Computed values

According to HSE, Ca2AuO2Cl [R-3m] has a calculated energy gap of 4.12 eV.

According to HSE, Pb4CdSTe4 [R-3m] (+1% uniaxial deformation along [1-100]) has a frequency of the lowest Γ-point optical mode (negative values denote imaginary frequencies) of 10.76 cm⁻¹.

At the WC level, Co4Rh [I4/m] shows a DOS within ~0.2 eV of E_F of 1.257 states/eV per atom, a DOS spin polarization near E_F of -62.47 % and a maximum atom-resolved spin moment of 1.791 μB.

At the r²SCAN level, ordered MgAl1.5In0.5Se4 [R-3m] shows a highest Γ-point phonon frequency of the simulation cell of 351.8 cm⁻¹ and a ΔE_mix vs. Fd-3m MgAl2Se4 and Fd-3m MgIn2Se4 of 10.36 meV per atom.